First-principles data

Crystal, Space group, System, Functional, Remark, Energy of substitution [eV]
Sr2HgO2Br2, C2/m, "Zn substituting for Hg, 1 in 4", vdW-DF2, doubtful: it includes the strain energy of another functional's geometry, -2.15
A15 AuTa3, "Pm-3n, cubic", "Zn-for-Au substitution (Zn_Au), 1 in 8", HSE06 hybrid DFT, -, -0.05
orthorhombic CdBeSe2, "Pmc21, orthorhombic", "As-for-Se substitution (As_Se) (site 1 of 2), 1 in 16", GGA-PBEsol, -, 2.12
trigonal NbS, "P-3m1, trigonal", "Cd-for-Nb substitution (Cd_Nb), 1 in 18", HSE06 hybrid DFT, -, 2.24
monoclinic ordered W0.75Mo0.25S0.5Se1.5, "Cm, monoclinic", "Ta-for-W substitution (Ta_W) (next to 6 Se), 1 in 6", r²SCAN+rVV10, -, -0.70
hexagonal Pd6HfSc, "P63/mmc, hexagonal", "Mn-for-Sc substitution (Mn_Sc), 1 in 4", GGA-PBEsol, -, 2.95
rhombohedral SnAu3Sc4, "R-3m, rhombohedral", "Al-for-Sn substitution (Al_Sn), 1 in 4", HSE06 hybrid DFT, -, 0.24
cubic AlMn, "Pm-3m, cubic", "Au-for-Mn substitution (Au_Mn), 1 in 16", optB86b-vdW, doubtful: it includes the strain energy of another functional's geometry, -0.07
In3Ga5P2As6, P1, "Pb substituting for Ga (site 1 of 5), 1 in 10", GGA-PBEsol, doubtful, 1.35
anti-NiAs-type NbN, -, "As-for-N substitution (As_N), 1 in 18", PET-MAD-S 1.6 (machine-learned potential), -, 4.96
MgSc3Ni8, Cm, "Co substituting for Ni (site 1 of 4), 1 in 24", r2SCAN meta-GGA, -, 0.50
monoclinic Cu4PtIr3, "C2/m, monoclinic", "Au-for-Cu substitution (Au_Cu) (next to 6 Cu and 6 Ir), 1 in 16", mBEEF, doubtful: it includes the strain energy of another functional's geometry, 0.26